DFT results

Calculations on a surface In atom (bonded to 5 O; 1.5 Å below the adsorbate-free surface's top heavy atom) beside the adsorbed product of the step OH* + aniline → NHPh* + H2O on hydroxylated bixbyite In2O3(111), with 3.4 bridging OH per nm² (coverage 0.56 per nm²) with HSE06 ΔSCF on r2SCAN+rVV10 geometries (remark: the product may have lower forms) yield a ΔEB(In 3d5/2) relative to the substrate line of 0.29 eV.
Calculations on Ru migration by the interstitial mechanism in MoSi2 (space group I4/mmm) with PBEsol on r2SCAN geometries (remark: not checked against measurements) yield a barrier to migration parallel to the (001) plane of 2.18 eV and a migration energy for three-dimensional diffusion of 2.68 eV.